Computed values

crystal; space group; method; result
Ge₃O₄; No. 135; DFT (r2SCAN); "Froehlich coupling parameter of the electron polaron 1.26; polaronic binding energy of a conduction electron 84 meV; conduction-band polaron mass 0.48 m_0; mean energy of the longitudinal polar phonons 65 meV"
Nb₂S₉; No. 2; r2SCAN+rVV10 and r2SCAN; "Froehlich coupling parameter of the electron polaron 0.494; polaronic binding energy of a conduction electron 12 meV; conduction-band polaron mass 1.7 m_0; hole Fröhlich parameter αh 0.609; h⁺ polaron binding energy 14 meV; hole effective mass including the polaron correction 2.4 m_0"